We ran perturbation theory (r2SCAN) on SnGe2Si (space group I-42d) and found that its clamped-ion permittivity ε∞ used for AMSET transport calculations is 16.2.
We ran perturbation theory (r2SCAN) on ZrCuSiAs-type ZnLaAsO (temperature: 300, bands: hse06, carriers: electrons, doping: 19) and found that its clamped-ion permittivity ε∞ used for AMSET transport calculations is 8.8.
We ran perturbation theory (r2SCAN) on AlZn2CuTe4 (space group I-42m) and found that its clamped-ion permittivity ε∞ used for AMSET transport calculations is 8.2.
We ran perturbation theory (r2SCAN) on CdMg3S4 (space group Pmn21) (temperature: 900, bands: hse06, carriers: holes, doping: 19) and found that its clamped-ion permittivity ε∞ used for AMSET transport calculations is 4.1.
When Lu2WO6 (space group P2/c) is calculated with perturbation theory (r2SCAN), the clamped-ion permittivity ε∞ used for AMSET transport calculations is 4.7.
When ZnCu2SiTe2Se2 (space group C2) (temperature: 600, bands: hse06, carriers: electrons, doping: 19) is calculated with perturbation theory (r2SCAN), the clamped-ion permittivity ε∞ used for AMSET transport calculations is 9.7.
When Cd2SiS4 (space group I-4) (temperature: 600, bands: hse06, carriers: holes, doping: 19) is calculated with perturbation theory (r2SCAN), the clamped-ion permittivity ε∞ used for AMSET transport calculations is 5.4.
We ran perturbation theory (r2SCAN) on Zn2Sn2Sb3P (space group C2) and found that its clamped-ion permittivity ε∞ used for AMSET transport calculations is 15.9.
We ran perturbation theory (r2SCAN) on Zn2HgSe3 (space group Imm2) (temperature: 300, bands: hse06, carriers: holes, doping: 19) and found that its clamped-ion permittivity ε∞ used for AMSET transport calculations is 7.9.
When Zn5Se4S (space group I-4) (temperature: 900, bands: hse06, carriers: holes, doping: 19) is calculated with perturbation theory (r2SCAN), the clamped-ion permittivity ε∞ used for AMSET transport calculations is 6.2.
We ran perturbation theory (r2SCAN+U) on Mo3La2O12 (space group C2/c) and found that its clamped-ion permittivity ε∞ used for AMSET transport calculations is 3.8.
We ran perturbation theory (r2SCAN) on sulvanite-type TaCu3Te4 and found that its clamped-ion permittivity ε∞ used for AMSET transport calculations is 8.8.